Q: What does rev-vdW-DF2 give for the band of the antisymmetric Ru-C stretch of C bonded to O and Ru (mixed with the torsion of OH bonded to Si; one mode per cell) at the reacting site after the step Ru(chd)(CO)3 → Ru(chd)(CO)2* + CO (chd = 1,3-cyclohexadiene) on α-cristobalite SiO2(101) surface with 4.9 single silanol groups per nm² (1.6 nm² cell) (remark: not checked against measurements; the product may have lower forms)?
A: The infrared intensity (per cell, field normal to the surface) is 1.9 km/mol.